Computed values

r²SCAN predicts that tetragonal Rb2CaMgSb2 in P-4m2 has an a of 5.124 Å, a unit-cell parameter c of 8.580 Å, a calculated density of 3.530 g/cm3, a mean nearest-neighbour distance of 3.319 Å and an average distance between Rb and its 9 nearest neighbours of 3.927 Å.

MS-B86bl gives Nb5RuSi2 in P-4m2 a DOS near E_F (about ±0.4 eV) of 0.515 states/eV per atom.

HSE predicts that trigonal BaMgPH in P3m1 has a conduction-band effective mass of 0.38 m_e.

mBJ predicts that IrGeP in Pmn21 (remark: doubtful: the gap is so narrow that the bands may be inverted) has a harmonic average of the effective mass of holes over crystal directions of 0.183 m_e.

GGA-PBEsol predicts that Co2CuAl3 in Cmmm has a volume of 11.8 Å³ per atom.

r²SCAN predicts that tetragonal MgTaPt2 in P4/mmm has an E_form of -0.80 eV atom⁻¹.

r²SCAN predicts that orthorhombic ordered Zn0.5Hg0.5AsP in P222_1 (superlattice period 2 + 2) has an E_form of -0.04 eV atom⁻¹.

GGA-PBEsol gives orthorhombic Gd2VAsO8 in Pmma (superlattice period 2 + 2) a θ_D^el of 406.8 K.